WPtRu (P4/nmm) was studied in SCAN+rVV10 (remark: doubtful: it includes the strain energy of another functional's geometry), where its formation energy equals -0.1 eV/atom. Within MS1, Na<sub>4</sub>Li<sub>2</sub>PSb (Amm2) (remark: doubtful: it includes the strain energy of another functional's geometry) is found to have a formation energy of -0.5 eV/atom. InGa<sub>2</sub>As<sub>3</sub> (Imm2) was studied in r2SCAN, where its density ρ equals 5.403 g/cm3, its average distance from each atom to its closest neighbor equals 2.481 Å, its lattice parameter a equals 4.104 Å, its b-axis length equals 12.32 Å, its c lattice constant equals 5.823 Å and its mean bond length between the As site and its 4 nearest neighbours equals 2.519 Å. Within r2SCAN+SOC, Li<sub>2</sub>AgF<sub>3</sub> (Immm) is found to have a m<sub>e</sub>* of 0.70 m_e. Within HSE06, Y<sub>6</sub>C<sub>2</sub>NO<sub>3</sub> (C2/m) is found to have a volume per atom of 15 Å3/atom. Within PET-MAD-S 1.6 (machine-learned potential), Pb<sub>3</sub>CdTe<sub>4</sub> (Cmmm) is found to have a K<sub>0</sub> of 40 GPa. Within PET-OMat-S (machine-learned potential), rock-salt InP (-1.5% uniaxial strain along [111]) is found to have a wavenumber of the lowest-lying optical phonon at the Brillouin zone centre (negative if imaginary) of 135.5 cm-1. Within BEEF-vdW, CaCu<sub>2</sub>Te<sub>2</sub> (P-3m1) (remark: without LO-TO splitting) is found to have a highest optical phonon frequency at Γ of 173 cm-1.